DFT (r2SCAN) predicts that the RhNiCo4 (11-20) surface [P-6, hexagonal] has a γ_surf of 2.3 J/m².
r2SCAN+U gives the iron(III) fluoride (100) surface [P2_1/m, monoclinic] (remark: may be polar) a γ_surf of 1.3 J/m².
DFT (r2SCAN) gives the InHg6AgSi4O4F24 (201) surface [C2, monoclinic] a γ_surf of 0.3 J/m².
DFT (r2SCAN) gives the Ru3PaB (310) surface [Pm-3m, cubic] a γ_surf of 2.6 J/m².
DFT (r2SCAN) gives the (210) surface of HoRuB2 [Pnma] a γ_surf of 2.2 J/m².
DFT (r2SCAN) predicts that the InTiCo2 (331) surface [Fm-3m, cubic] has a γ_surf of 2.2 J/m².
r2SCAN+rVV10 predicts that the magnesium telluride (210) surface [Fm-3m, cubic] has a γ_surf of 0.5 J/m².
DFT (r2SCAN) predicts that the CoFe4Li5As5 (001) surface [P4/n, tetragonal] has a γ_surf of 0.4 J/m².
r2SCAN+rVV10 gives the BeHgTe2 (001) surface [P4_2/m, tetragonal] a γ_surf of 0.3 J/m².
DFT (r2SCAN) gives the (0001) surface of InCr2W2O3F9 [R32] (remark: perhaps lowered by a distortion) a γ_surf of 0.8 J/m².
DFT (r2SCAN) gives the Ni2TiMg (110) surface [Fm-3m, cubic] (spin-paired calculation) a γ_surf of 1.6 J/m².
DFT (r2SCAN) predicts that the SiNCl (010) surface [Pca2_1, orthorhombic] has a γ_surf of 0.0 J/m².
r2SCAN+rVV10 predicts that the CuAgSrSiSe4 (211) surface [I-4, tetragonal] has a γ_surf of 0.6 J/m².
r2SCAN+rVV10 gives the (105) surface of Th2SbON [I-4m2] (remark: may be polar) a γ_surf of 1.4 J/m².
DFT (r2SCAN) gives the PtZr4Si4 (112) surface [C2/m, monoclinic] a γ_surf of 1.7 J/m².
DFT (r2SCAN) gives the Sn4Ni4Ta3 (110) surface [I-42m, tetragonal] (spin-paired calculation) a γ_surf of 1.9 J/m².